surface reaction NH3_ads → NH2_ads + H_ads on Ru(0001) with 5.9 × 10¹⁴ cm⁻² of preadsorbed C2H5, 1.02 nm² of surface per periodic cell
functional: RPBE//rev-vdW-DF2
reverse activation barrier from the separately adsorbed products: 1.28 eV
energy of the transition state relative to the gas-phase reactant: 1.53 eV
energy of the transition state less that on the clean surface, both relative to the gas: 0.81 eV

the reaction CH3OH* → CH3* + OH* on Mo(110) precovered with 8.9 Cl per nm², 1.12 nm² cell
functional: RPBE//rev-vdW-DF2
remark: the layer rearranges into a higher form than its reference, and a lower one may exist
reverse activation barrier from the separately adsorbed products: 1.46 eV
energy of the transition state relative to the gas-phase reactant: 2.43 eV

Langmuir–Hinshelwood step HCOOH* + F* → HCOO* + HF* on the (111) surface of Rh precovered with 9.9 F per nm², 1.01 nm² of surface per periodic cell
functional: RPBE//rev-vdW-DF2
remark: an adsorbed state may be short-lived; only an estimate, as no saddle converged
reverse activation barrier from the separately adsorbed products: 1.23 eV

the reaction Si2H6* → 2 SiH3* on Co/Si-terminated CoSi(100) precovered with 2.6 acac per nm², 1.56 nm² cell, acac: acetylacetonate
functional: optB88-vdW//rev-vdW-DF2
remark: the same calculation in rev-vdW-DF2 missed its lab check on clean surfaces' barriers; the barrier may be too high, as the path starts above the reactants' lowest state
reverse activation barrier from the separately adsorbed products: 1.19 eV
energy of the transition state relative to the gas-phase reactant: 0.56 eV